First-principles data

HfTaZr (space group P3m1)
functional: PBEsol
calculated electronic band gap: 0.00 eV

GaAl6As6Sb (space group R3m), neutral Ga-on-As antisite (site 6 of 6), 42-atom cell, from the pure elements
functional: PBEsol
remark: doubtful
E_f: 2.63 eV